- SrZnSnSe4 (I222): r²SCAN+rVV10 net magnetization 0.00 μB per atom
- Ba2S3 (I41md): r²SCAN+rVV10 net magnetization 0.00 μB per atom
- CsMoAsO6 (Ima2, No. 46): r2SCAN net magnetization 0.00 μB per atom
- scandium cobalt germanide (ScCo2Ge2) (I4/mmm, No. 139): r2SCAN (remark: the magnetic order is undecided) net magnetization 0.00 μB per atom